DFT results

tetragonal La₈Si₅As [No. 82] by r2SCAN => formation enthalpy -0.90 eV per atom